First-principles data

According to DFT (r2SCAN), the Au(i) defect in ordered inverse spinel Zn2SnO4 (space group #91) (remark: the guest may have taken a host atom's site; this charge state isn't settled) has a Bader charge of the Au atom in charge state +3 of 1.16 e.
According to harmonic transition-state theory on optB88-vdW//rev-vdW-DF2, the reaction NbI5* + H* → NbI4* + HI* on Si-terminated NbSi2(10-12) precovered with 9.8 H per nm² (slab area 1.53 × 10⁻¹⁴ cm² per cell) (remark: the same calculation in rev-vdW-DF2 missed its lab check on clean surfaces' barriers; the surface itself rearranges; the layer rearranges into a higher form than its reference, and a lower one may exist; the barrier may be too high, as the path starts above the reactants' lowest state; may be too fast, as any rise to the separated fragments isn't counted) has a log10 of the forward rate constant in s⁻¹ at 200 °C, per site at unit coverages of -5.8, a log10 of the forward rate constant in s⁻¹ at 300 °C, per site at unit coverages of -2.4 and a log10 of the forward rate constant in s⁻¹ at 400 °C, per site at unit coverages of -0.1.